[r²SCAN] Au at the coincidence interface of Cu(111) with Si-terminated 3C-SiC(111), one solute atom per 0.72 nm², matched at 13:9 surface cells, rotated by 13.9°, SiC strained by -1.4% and -1.4% (remark: not checked against measurements; an idealized interface, with no sites tried inside the SiC; the conductor would break within itself first): free-surface segregation energy from a substitutional site in bulk Cu (negative if bound) (solute on the Cu fracture surface) = -0.63 eV
[r²SCAN] grain-boundary Ta in fcc Cu, S11 (332)[1-10] symmetric tilt boundary, 1.20 nm² per solute atom (remark: not checked against measurements): free-surface segregation energy from a substitutional site in bulk Cu (negative if bound) (solute left where the cleavage finds it) = 0.33 eV